Computed values

Crystal & Symmetry & System & Method & Distance from P to its nearest atom (at the core, charge 0) [Å] & Löwdin charge of P (at the core, charge 0) [e] & Distance of its best site from the core's centre (charge 0) [Å] & Excess Voronoi volume of its best site in the clean core (charge 0) [%] \\
\hline
cubic gallium arsenide (GaAs) & F$\bar{4}$3m & substitutional P on the As site at the Ga-core 30° Shockley partial, Burgers vector 1/6⟨112⟩, line along ⟨110⟩, glide plane (111), core structure: glide set, with its core atoms paired along the line, one defect per 16.0 Å of line & DFT-r2SCAN & 2.35 & -0.07 & 3.1 & -0.4 \\